DFT results

## bare wurtzite ZnO(10-10), reaction Zn* + GaCl3(g) → [1 Ga in Zn's place, with 1 Cl adsorbed]* + ZnCl2(g) at a top Zn atom (originally bonded to 3 O), 1.34 nm² cell
HSE06-D3(BJ)//r2SCAN+rVV10 results
remark: not checked against measurements
ΔE<sub>conv</sub>: -1.46 eV